DFT results

crystal  symmetry  theory  result
BaSrPdPt  Amm2  DFT (r2SCAN)  electronic density of states N(E_F) with SO coupling 0.11 per eV per atom
rhombohedral IrRh2CoLa6  R3, rhombohedral  DFT (r2SCAN)  electronic density of states N(E_F) with SO coupling 0.49 per eV per atom; cohesive energy per atom with spin-orbit coupling (SOC) 4.95 eV/atom
trigonal PtNiSr6  P-31c, trigonal  DFT (r2SCAN)  electronic density of states N(E_F) with SO coupling 0.65 per eV per atom
rhombohedral RhY2Te  R3m, rhombohedral  r2SCAN+rVV10  electronic density of states N(E_F) with SO coupling 0.61 per eV per atom
Y2NiPt2  Immm  DFT (r2SCAN)  electronic density of states N(E_F) with SO coupling 0.79 per eV per atom; cohesive energy per atom with spin-orbit coupling (SOC) 5.58 eV/atom
MoPtSi  Pnma  DFT (r2SCAN)  electronic density of states N(E_F) with SO coupling 0.41 per eV per atom
Hf3Zr  Pmm2  DFT (r2SCAN)  electronic density of states N(E_F) with SO coupling 0.66 per eV per atom; cohesive energy per atom with spin-orbit coupling (SOC) 5.91 eV/atom
monoclinic IrLi3Na2O6  C2/m, monoclinic  DFT (r2SCAN)  electronic density of states N(E_F) with SO coupling 0.38 per eV per atom; cohesive energy per atom with spin-orbit coupling (SOC) 4.06 eV/atom